DFT results

We ran HSE06 on r2SCAN geometries on an O atom (bonded to 4 In; 3.65 Å from the defect) at an O vacancy (charge +2; the missing O was bonded to 3 In; nearest metals In at 2.1 Å, In at 2.1 Å, In at 2.3 Å, In at 3.5 Å and In at 3.6 Å) in amorphous In2O3 (remark: such values missed their lab check; a learned potential made the glass; includes a lasting rearrangement of the glass) and found that its ¹⁷O quadrupolar coupling constant C_Q is -2.15 MHz. We ran transition-state theory on optB88-vdW//r2SCAN+rVV10 on the reaction O-H* + MoO2Cl2 → O-MoO2Cl* + HCl at a full inhibitor layer of butanoic acid (bound by nPrCOOH + OH* → C4H7O2* + H2O; 3.4 per nm²) on amorphous SiO2 with 4.1 OH per nm² (1.45 nm² cell, gas at 10 Pa) (remark: not checked against measurements; an unconfirmed saddle; one patch of a glass that a learned potential made; the separated products may be too high; the slab has a lower form; with estimated vibrations) and found that its lg(r_net / s⁻¹) per site, competing pathways excluded, T = 250 °C is -8.0, its lg(r_net / s⁻¹) per site, competing pathways excluded, T = 400 °C is -6.4 and its lg(r_net / s⁻¹) per site, competing pathways excluded, T = 550 °C is -5.4. We ran r2SCAN+rVV10 on the reaction MoO2Cl* + H2 → MoHO2* + HCl on amorphous HfO2 surface of 6.7 OH/nm² carrying the O-MoO2Cl* product of the MoO2Cl2 step O-H* + MoO2Cl2 → O-MoO2Cl* + HCl (1.19 nm² cell) (remark: one patch of a glass that a learned potential made) and found that its newly formed Mo-H bond length in the product is 1.80 Å. When a substrate-free alpha-Ga2O3 film (R-3c corundum) with (0001) orientation and 6 layers of cations (indexed on a 5.0 × 5.0 × 13.4 Å cell, with 1 H2O taken up on each face per 22 Å² cell) is calculated with one-shot HSE06 on r2SCAN+rVV10 orbitals and geometries (remark: not checked against measurements; sensitive to the arrangement of H; the k-mesh can miss a band edge), the ionization energy averaged over both surfaces is 8.68 eV, the EA (average of both surfaces) is 3.88 eV and the computed bandgap energy (counting any surface states) is 4.8 eV. When the reaction SiH4* + I* → SiH3* + HI* on Si-terminated tetragonal MoSi2(112) is calculated with rev-vdW-DF2 (remark: not checked against measurements), the energy change of the surface reaction, each species adsorbed on its own is 0.70 eV. When ScCl2(CO)⁺ formation from gas-phase ScCl3(CO) (e⁻ + ScCl3(CO) → ScCl2(CO)⁺ + Cl + 2e⁻) is calculated with ωB97M-V//ωB97X-D3(BJ) (remark: not checked against measurements), the thermodynamic energy threshold E_thr at 0 K is 11.91 eV. We ran ωB97M-V//r2SCAN+rVV10 with a CCSD(T) cluster correction on the reaction AsH3(g) + Cl* → AsH2* + HCl(g) (exchange with a surface group; the two bonds swap partners) at a surface Ge atom next to Ge on Cl/Si(001)-(2×1) (2.36 nm² cell) (remark: not checked against measurements) and found that its ΔE‡ (from the adsorbed state) is 0.86 eV, its apparent barrier referenced to separated reactants is 0.71 eV and its backward barrier from the adsorbed products is 0.68 eV. We ran r2SCAN-D4//PBE0-D3(BJ) on the gas-phase reaction CH3CH(CH3)NC(CH3)NC(CH3)CH3 → CH3CH(CH3)NCCH2 + CH3C(CH3)NH (remark: not checked against measurements) and found that its ΔH_298K of reaction is 128.1 kJ mol⁻¹. When Cu (Fm-3m) (in shear on (110) along [1-10], other stresses relaxed) is calculated with DFT-r2SCAN, the Cauchy shear stress at 15.8% shear strain is 2.44 GPa and the Cauchy shear stress at 17.5% shear strain is 2.31 GPa. We ran rev-vdW-DF2 on c-C(CH2CH3)CH2CH2CHCHCH/Mo(321) and found that its shortest C–Mo bond length between adsorbate and surface is 2.22 Å, its shortest H–Mo bond length between adsorbate and surface is 2.06 Å, its max. C-C bond length (adsorbate) is 1.54 Å and its C–H bond length in the adsorbate is 1.15 Å. We ran HSE06-D3(BJ)//r2SCAN+rVV10 on the etch step (*Si)2(*SiH)SnH + HCl(g) → (*Si)2SnHCl + *SiH2 (HCl breaking the Sn-Si dimer bond; Sn in place of the reacting Si atom) on Si(100)(2×1) with two H atoms per dimer (one on each Si) (1.18 nm² cell) (remark: r2SCAN+rVV10 missed its lab check on barriers) and found that its barrier height ΔE‡ above the adsorbed pre-reaction complex is 1.30 eV, its ΔE‡ measured from the separated reactants is 1.13 eV, its back-reaction barrier is 1.74 eV and its overall Ea (max. rise from any state to a later state) is 1.30 eV. We ran CCSD(T)//PBE0-D3(BJ) on the gas-phase reaction TiCp2Cl2 + HF → TiCpFCl2 + CpH (remark: not checked against measurements) and found that its ΔH_298K for the reaction is -25.1 kJ mol⁻¹. When the CsCl-type RuAl(110)/3.2 C atoms per nm²/CsCl-type RuAl(110) junction (listed from the bottom up, close-packed rows parallel) is calculated with DFT-r2SCAN (remark: this method missed its lab check; an idealized interface; it has moments that may be an artifact; a lower structure may exist), the W_sep at the weakest cut is 4.30 J/m2. We ran HSE06 on r2SCAN+rVV10 geometries on tetragonal (P42/nmc) HfO2 with Si on 6.25% of the cation sites (clamped to the polar phase's (111) plane at 0% biaxial strain, in its own lowest orientation, one quasi-random Hf30Si2O64 cell) (remark: not checked against measurements; the tetragonal cell is distorted, and is tetragonal only on average) and found that its highest occupied energy level vs. that of the ferroelectric Pca2_1 film, aligned on the anions is -0.13 eV and its ΔE_CBM vs polar Pca21 film (anion alignment) is 0.06 eV. When an In atom (with a share of the trapped electrons; neighbours O at 2.19, 2.28, 2.34 and 2.63 Å; nearest metal In at 3.36 Å; 1.83 Å from the defect) at an O vacancy (charge 0; the missing O was bonded to 2 In and 2 Zn; nearest metals In at 1.8 Å, In at 2.2 Å, Zn at 2.4 Å, Zn at 3.0 Å and Zn at 3.4 Å) in amorphous In-Ga-Zn-O (In:Ga:Zn = 1:1:4) is calculated with r2SCAN ΔSCF (remark: not checked against measurements; a learned potential made the glass; it may ionize in a larger cell), the In 3d XPS binding energy shift vs. the mean over In atoms in the defect-free film is -0.40 eV. When the point defect Au(Hf) in HfZrO4 (P-1) (an ordered alloy) is calculated with DFT-HSE06, the highest stable defect charge state is 1 e and the q_min (lowest stable charge state) is -3 e. We ran r2SCAN+rVV10 on Pca2₁ Hf0.5Zr0.5O2 with 3.12% Zn on cation sites, compensated by vacancies on 1.56% of O sites (stress-free, one quasi-random Zr16Hf15ZnO63 cell, single domain, axis 1 the long one and 3 along the polarization as counted from fluorite) and found that its e33^clamped-ion is 0.60 C/m², its e33^int is -1.99 C/m² and its C33 (clamped-ion) is 431 GPa. We ran scalar-relativistic PBE0 on the Al + Ag system (two neutral atoms in free space) (lowest electronic state found, relative to the separate atoms) (remark: not checked against measurements) and found that its interatomic potential energy U(r) at r = 0.5 Å is 1156.6 eV, its interatomic potential energy U(r) at r = 0.6 Å is 659.7 eV, its interatomic potential energy U(r) at r = 0.7 Å is 402.3 eV, its interatomic potential energy U(r) at r = 0.8 Å is 255.5 eV, its interatomic potential energy U(r) at r = 0.9 Å is 162.1 eV and its interatomic potential energy U(r) at r = 1 Å is 101.2 eV. When the point defect S(O) in alpha-Al2O3 (R-3c) (net spin 0 μB at charge +2 and 1 μB at charge +1) is calculated with DFT-r2SCAN (remark: one charge is never the lowest (negative U); this method missed its lab check), the (2+/1+) charge transition level above the VBM is 0.82 eV and the (2+/1+) charge transition level below the CBM is 6.33 eV. When the dissociation of GeHBr3 into GeBr3 and H in the gas phase is calculated with r2SCAN-D4//ωB97X-D3(BJ) (remark: not checked against measurements), the BDE(0 K) is 2.98 eV. We ran r2SCAN+rVV10 on α-PbO2-type TiO2 with 4 Ta for Ti and 1 Ti vacancy in 16 formula units (lowest arrangement found, stress-free, space group C2) (remark: not checked against measurements; the α-PbO2-type cell's phonons weren't tested) and found that its mean titanium–ligand distance is 1.936 Å, its effective CN of Ti atoms is 5.4, its mean tantalum–ligand distance is 1.962 Å and its effective CN of Ta atoms is 5.5. When gaseous SiMe2(dmp) (name: (3-dimethylaminopropyl)dimethylsilicon) is calculated with ωB97M-V//ωB97X-D3(BJ) (remark: not checked against measurements), the adiabatic IE is 3.50 eV. When the reaction HCOOH* → HCOO* + H* on Ru(0001) precovered with 1.3 (EtCp) per nm² (1.59 nm² cell) is calculated with optB88-vdW//rev-vdW-DF2 (remark: the same calculation in rev-vdW-DF2 missed its lab check on clean surfaces' barriers; the clean surface's cell may differ in width), the ΔETS relative to the clean surface (gas-phase reference for both) is -0.10 eV. We ran ωB97M-V/SMD//B3LYP-D4 on Si-Si bond cleavage in SiH2(OH)-SiH2OH (a cluster model of silicon) by OH⁻ in aqueous solution (3 further explicit waters, etchant at 1 mol/L, associative path) (remark: this method missed its lab check) and found that its E_elec(PC) rel. to isolated reactants is -216.5 kJ mol⁻¹.